Computed values

Crystal & Symmetry & Method & Result \\
\hline
As2Sc3Te & P63/mmc, hexagonal & DFT (r2SCAN) & density of states at the Fermi level with spin-orbit coupling 0.30 per eV per atom \\
C12H12GdNaO12 & C2221, orthorhombic & hybrid DFT (HSE06) & clamped-ion dielectric permittivity ε(∞) 2.53; refractive index n 1.59; Δn 0.182; normal-incidence reflectance below the band gap 0.052; electronic polarizability 31.1 Å³ per formula unit \\